Formula; Symmetry; Theory; E_form [eV per atom]
monoclinic Hg2Pb4S3Se3; C2/m; PBEsol; -0.37
IrCo3Al4; P4/mmm; HSE06; -0.63